Simulation summary

Eu3PtPd6B2 (R-3m) | PBE+U | E_f -0.6 eV atom⁻¹
Mg3Pb3Zn2S8 (C2/m) | r2SCAN meta-GGA | E_f -1.0 eV atom⁻¹
In3PAs2 (I-4m2) | SevenNet-l3i5 (machine-learned potential) | E_f -0.2 eV atom⁻¹
BaCaZr2O6 (Amm2) | SevenNet-0 (machine-learned potential) | E_f -3.2 eV atom⁻¹
MgCdGe2O6 (R3) | DFT (PBE) | E_f -1.8 eV atom⁻¹
In8Se5S3 (P3m1) | MACE-MPA-0+D3(BJ) (machine-learned potential) | E_f -0.5 eV atom⁻¹
Ti3Pt3GeSi2 (P-6) | BLYP (remark: doubtful: it includes the strain energy of another functional's geometry) | E_f -0.7 eV atom⁻¹
TiTaNb2N4 (P3m1) | PET-MAD-S 1.6 (machine-learned potential) | E_f -1.5 eV atom⁻¹